Formula & Symmetry & Case & Functional & Remark & Result \\
\hline
zinc-blende gallium arsenide & - & Ga-site Si adjacent to Ga-site Be, charge 0, atom: Si with 4 As at 2.39 to 2.41 Å, part of the defect & r2SCAN & - & Bader charge of Si (ground state) 1.14 e \\
α-cristobalite SiO$_2$(101) surface with 4.9 single silanol groups per nm² & - & Si atom (in C6H18SbSi2Zn; bonded to 3 C and Sb; one of 2 alike) of the adsorbed product of the step O-ZnCl* + Sb(SiMe3)3 → O-Zn(Sb(SiMe3)2)* + SiMe3Cl (earlier: ZnCl2 binds at O-H and loses Cl as HCl), coverage = 0.61/nm2 & r2SCAN on r2SCAN+rVV10 geometries & the product may have lower forms; less sure, as electrons probably drifted into a level that the hole pulls down & Bader charge of Si (with the core hole, counting its charge) 1.26 e; adsorbate's gain of Bader electrons with the core hole (which overstates the charge transfer) 0.08 \\
bare Si(111), with adatoms and rest atoms (2×2) & - & surface Si atom (bonded to 3 Si, and to C of the adsorbate; 1.0 Å below the adsorbate-free surface's top heavy atom) beside intact adsorbed aniline, coverage 0.65 per nm² & r2SCAN on r2SCAN+rVV10 geometries & the real surface's full reconstruction is left out & Bader charge of Si (ground state) 0.75 e; Bader charge of Si (with the core hole, counting its charge) -0.92 e \\
4H-SiC & P63mc & Be on Si's site, 4H polytype, charge -2, on the Si site with 4 C at 1.89 to 1.90 Å, atom: Si with 4 C at 1.83 to 1.91 Å, 3.0 Å from the defect & r2SCAN & - & Bader charge of Si (ground state) 2.73 e; change in the Bader charge of Si (from the perfect crystal) 0.00 e \\